wurtzite cadmium telluride [P6$_3$mc, #186], Mn$_{\mathrm{Cd}}$, under +1.6% of biaxial strain in the (0001) plane, 25% Mn by LAK => net spin moment of the cell 5 μB, largest spin moment on one atom 4.461 μB